PET-OMat-S (machine-learned potential) run on tetragonal PbSnGa₂Mg₈ (I4/mmm) finished: bulk modulus = 41 GPa
DFT (PBEsol) run on tetragonal NiRh₅ (P4/mmm) finished: bulk modulus = 284 GPa
MEAM (force field) run on rhombohedral Cu₅Co₃ (R3̄m) finished: bulk modulus = 180 GPa
PET-OMAD-S (machine-learned potential) run on monoclinic Nb₂Ag₂SeS₅ (Cm) finished: bulk modulus = 91 GPa